Within r2SCAN ΔSCF on r2SCAN+rVV10 geometries, an N atom (in C11H24HfN3; bonded to 2 C and Hf; accepting an H bond from O; one of 2 alike) of reacted HfCp(NMe2)3 (turned into C11H24HfN3 (with H from the slab, on O)) on Ge(100)-(2×1), with one OH and one H on each dimer, and every OH on the same side of the row (coverage 0.78 per nm²) (remark: its lab check passed, but had no case like this; other products may be lower) is found to have an E$_{B}$(N 1s) (adsorbate-free surface E$_{vac}$ = 0, calibrated to one experimental line) of 401.83 eV.
the transition state of the gas-phase abstraction Pt(acac)2 + O → Pt(CH3C(O)CHC(CH2)O)(acac) + OH (triplet path; acac: acetylacetonate) was studied in ωB97X-D3(BJ), where its unsigned imaginary frequency ν$_{i}$ equals 1594 cm^-1, its net Hirshfeld charge on the first reactant moiety equals 0.13 e and its spin density summed over the first reactant's atoms equals 0.52.
Within RPBE//rev-vdW-DF2, the elementary step Co(CH$_{2}$CHCH$_{2}$)(CO)$_{3}$* → Co(CH$_{2}$CHCH$_{2}$)(CO)$_{2}$* + CO* over the Si termination of CoSi$_{2}$(111) in the presence of preadsorbed chlorine (8.1 atoms/nm²) (1.49 nm² cell) (remark: the surface itself rearranges; the layer rearranges into a higher form than its reference, and a lower one may exist; the barrier may be far too high, as the top wasn't joined to the reactant; no saddle, as the path falls straight to the products; the reactant is unbound in this method, so this means little) is found to have a maximum energy along the proposed reaction path, relative to the adsorbed reactant of 1.09 eV.
Within RPBE + harmonic transition-state theory on rescaled r2SCAN geometries and vibrations, O interstitial migration in TiTaN$_{2}$ (No. 141) (on the way O takes a site of N and pushes that atom out, in the fastest direction, along [001]) (remark: not checked against measurements; the real crystal is probably full of vacancies, unlike this ideal one; one saddle of the network is mostly a move of host atoms, with an assumed prefactor; most of the impurity would be trapped at vacancies, so a measured diffusivity would be lower) is found to have a common logarithm of the diffusion constant in m² s⁻¹ at 100 °C of -22.4, a common logarithm of the diffusion constant in m² s⁻¹ at 400 °C of -15.3, a common logarithm of the diffusion constant in m² s⁻¹ at 800 °C of -12.0, an Arrhenius activation energy E$_{a}$ of diffusion at 400 °C of 1.18 eV and a log₁₀ of the diffusivity prefactor in m²/s at 400 °C of -6.5.
thermal atomic layer deposition of TiSi on the silicon-terminated TiSi(210) surface (lattice parameters b < c < a) using Ti(C$_{6}$H$_{6}$)$_{2}$ followed by Si$_{2}$H$_{6}$ (doses: 10 Pa for 2 s then 100 Pa for 10 s, with 5 s purges) was studied in a mean-field microkinetic model on RPBE//rev-vdW-DF2 (worse than guessing on published processes) (remark: this model missed its lab check; the model has no sink for the precursor's carbon, so any that stays limits growth; no growth of TiSi; that may be false, as this functional puts deposition too far uphill), where its net Si loading per cycle at T = 400 °C equals 0.00 atoms/nm² and its net Ti loading per cycle at T = 400 °C equals 0.00 atoms/nm².
A C atom (bonded to 2 H and 2 C; one of 2 alike) of intact adsorbed BuNH2 on a-Al$_{2}$O$_{3}$ functionalized with OH at 7.2 groups/nm² (coverage 0.90 per nm²) was studied in HSE06 ΔSCF on r2SCAN+rVV10 geometries (remark: not checked against measurements; one small patch, and a learned potential made the glass; the surface is metastable, as it has a lower form), where its core-level C 1s binding-energy shift (relative to C bonded to 2 H and 2 C in gaseous BuNH2, a mean over 2 such atoms) equals -0.11 eV.
AlF$_{3}$ + SnCl$_{4}$ → AlClF$_{2}$ + SnCl$_{3}$F (gas-phase ligand exchange) was studied in ωB97M-V//ωB97X-D3(BJ) (remark: not checked against measurements), where its heat of reaction ΔH at 298 K equals 52.9 kJ mol⁻¹, its ΔG$_{rxn}$ (100 °C, 1 bar) equals 44.1 kJ mol⁻¹, its ΔG$_{rxn}$ (200 °C, 1 bar) equals 41.5 kJ mol⁻¹, its ΔG$_{rxn}$ (300 °C, 1 bar) equals 39.0 kJ mol⁻¹ and its ΔG$_{rxn}$ (400 °C, 1 bar) equals 36.3 kJ mol⁻¹.
Within r2SCAN + T-matrix and Boltzmann transport, Be on In's site in ZnInGaO4 (R3m) (ordered model, charge -1, Be relaxed off the site, no free-carrier scattering, 1e20 defects/cm³) (remark: this method missed its lab check on dopants that give free carriers; the defect's scattering is probably a little low; the real, disordered material conducts heat much less well) is found to have an average inverse relaxation time for phonon-defect scattering at 1 THz of 0.50 ns⁻¹ and an average inverse relaxation time for phonon-defect scattering at 1.5 THz of 2.6 ns⁻¹.
Within HSE06 on r2SCAN geometries, β-Ga$_{2}$O$_{3}$ (C2/m) with substitutional As_Ga at a concentration of 1.6×10²¹ cm⁻³ (4.17% of Ga sites) (periodic array of neutral dopants, site beside 6 O, at the undoped r2SCAN lattice, site symmetry m, no spin-orbit coupling) (remark: not checked against measurements; another form is close in energy, and other methods may prefer it) is found to have an energy separation of filled and empty bands in the doped crystal at the calculated k-points of 2.476 eV.
Within HSE06, a Fe-for-Zr substitution ($\mathrm{Fe_{Zr}}$) in monoclinic ZrO$_{2}$ (No. 14) (charge -2, spin 2, about C1 symmetry, nucleus: O with 3 Zr at 2.09 to 2.21 Å and 1 Fe at 2.29 Å, 2.29 Å from the atom with the most spin) is found to have an isotropic hyperfine parameter a for ¹⁷O of -6.68 MHz, an anisotropic ¹⁷O hyperfine coupling constant b (A∥ = a + 2b) of -1.66 MHz, a quadrupolar coupling constant χ of oxygen-17 of 0.46 MHz, an electric field gradient asymmetry parameter of 0.46, a spin density integrated over the atom's Voronoi cell of 0.028 electrons and a local s-channel spin population (PAW-sphere projection) of 0.003 electrons.
gaseous SH (name: sulfanyl radical) was studied in G0W0@ωB97X-D3(BJ)//ωB97X-D3(BJ) (remark: not checked against measurements), where its IE of occupied level 1, numbered from the top with degenerate levels merged equals 10.3 eV, its IE of occupied level 2, numbered from the top with degenerate levels merged equals 10.8 eV, its IE of occupied level 3, numbered from the top with degenerate levels merged equals 12.2 eV, its IE of occupied level 4, numbered from the top with degenerate levels merged equals 14.3 eV, its IE of occupied level 5, numbered from the top with degenerate levels merged equals 14.8 eV and its IE of occupied level 6, numbered from the top with degenerate levels merged equals 22.3 eV.
the gas-phase ion-pair formation e⁻ + CoCp(NH3) → Co(NH3)⁺ + Cp⁻ + e⁻ was studied in CCSD(T)//ωB97X-D3(BJ) (remark: not checked against measurements; some of this molecule's thresholds have a large triples correction), where its thermochemical threshold at 0 K equals 8.13 eV.
Within r2SCAN+rVV10, a free-standing (101) film of 6 cation layers cut from tetragonal (P42/nmc) Hf0.5Zr0.5O2 (indexed on a 3.6 × 3.6 × 5.2 Å cell, Hf and Zr in alternate planes, with 2 H2O taken up on each face, doped with 2 N for O and 1 O vacancy per 45 Å² cell, dopants in the second cation layer at the face with the higher vacuum level before doping) (remark: not checked against measurements; includes a lasting rearrangement of the host; sensitive to the arrangement of H) is found to have a vacuum-level step of the doped film minus that of the undoped film (each as the originally higher-level face minus the other) of -1.10 eV.
Within r2SCAN on r2SCAN+rVV10 geometries, a surface Pt atom (bonded to H and 9 Pt; 0.1 Å above the adsorbate-free surface's top heavy atom; one of 3 alike) beside the adsorbed product of the step NH3 → NH2* + H* (NH3 dissociates at a bond to H) on bare Pt(111) (coverage 0.94 per nm²) (remark: the program warned about the relaxation's electronic state; the product may have lower forms) is found to have an initial-state Bader charge of Pt (no core hole) of -0.03 e and a Bader charge on Pt in the core-hole state, including the charge of the hole of 0.03 e.
Within LAK with a full core hole on r2SCAN geometries, an O atom (neighbours Zn at 1.99 Å (which has 3 O), Zn at 2.01 Å (4 O), In at 2.14 Å (5 O), In at 2.19 Å (6 O); 3.48 Å from the defect) at an O vacancy (charge +2; the missing O was bonded to 2 In and 1 Zn; nearest metals In at 2.1 Å, Zn at 2.2 Å, In at 2.3 Å, Zn at 2.6 Å and Zn at 3.2 Å) in amorphous In-Zn-O with In:Zn = 1:2 (1 eV broadening, energy scale calibrated to ZnO's measured peak) (remark: such values missed their lab check; a learned potential made the glass) is found to have an O K-edge NEXAFS peak position (5th of 5) of 545.1 eV.
Within DD-RSH-CAM, Ru in an interstitial position ($\mathrm{Ru_{i}}$) in Mg$_{3}$CdTe$_{4}$ (No. 215) (an ordered alloy) is found to have a d$_{min}$(Ru–Te), q = +3 of 2.70 Å, a d$_{min}$(Ru–Te), q = +2 of 2.92 Å, a d$_{min}$(Ru–Te), q = +1 of 2.83 Å, a d$_{min}$(Ru–Mg), q = 0 of 2.75 Å and a d$_{min}$(Ru–Te), q = -1 of 2.69 Å.